First-principles data

We ran DFT-r2SCAN on polar orthorhombic (Pca21) ZrO2 ((001) film, ε_biax = -1%, homogeneous ferroelectric switching, layer-swapping path (polar to spacer, spacer to polar)) (remark: not checked against measurements) and found that its polarization switching barrier is 43.9 meV per formula unit and its spontaneous polarization Ps (half the switched charge along c) is 55.5 μC/cm2. When the aqueous equilibrium [Bi(OH)(H2O)5]²⁺ ⇌ [Bi(OH)2(H2O)4]⁺ + H⁺ is calculated with r2SCAN-D4/SMD//B3LYP-D4 with no outer waters and a literature proton hydration energy (remark: the same calculation in ωB97M-V/SMD missed its lab check; the method's mean absolute error on like measurements is 4.0 log units), the −log Ka at 25 °C is 2.0.